Simulation summary

HSE06 run on F2NpO2, 2D form finished: theoretical band gap = 3.6 eV
rev-vdW-DF2 run on AlGaSSe in #156 finished: average volume per atom = 23 Å³/atom
r²SCAN run on CsScTe2 in #166 finished: harmonic mean of the directional hole effective masses = 0.328 m0
HSE06 run on Cr4HfNb in #216 finished: average volume per atom = 14 Å³/atom
MACE-MPA-0 (machine-learned potential) run on AgAl2Au in #6, superlattice with 1/1 periodicity finished: average volume per atom = 17 Å³/atom
HSE06@PBE run on CuAu-ordered Al0.5Ga0.5N in #115, superlattice with 1/1 periodicity finished: theoretical band gap = 4.2 eV
LDA run on FeNb2 in #139 finished: E_f = 0.0 eV per atom
LDA run on ordered AlSb0.5As0.5 in #187, superlattice with 3/3 periodicity finished: density of states within about 0.4 eV of the Fermi energy = 0.345 states/eV per atom
HISS run on Rh6SbTa in #123, superlattice with 2/2 periodicity finished: average volume per atom = 14 Å³/atom
MACE-MPA-0 (machine-learned potential) run on CrMoP2 in P-6m2, 2 + 2 superlattice finished: E_f = -0.6 eV per atom
PBEsol run on AsGd2O8V in #51, superlattice with 2/2 periodicity finished: E_f = -2.7 eV per atom
PET-OMat-S (machine-learned potential) run on Co3MoNb2Ti2 in #123, superlattice with 4/4 periodicity finished: bulk elastic modulus = 168 GPa
HSE06 run on CrHfSeZr in #51, superlattice with 2/2 periodicity finished: E_f = -0.5 eV per atom
HSE06 run on AlSe in Fm-3m finished: average volume per atom = 20 Å³/atom
r²SCAN run on Ti6GeSb in C2/m, 2 + 2 superlattice finished: average volume per atom = 17 Å³/atom
PBEsol run on AgPdRhZr in #47 finished: theoretical band gap = 0.0 eV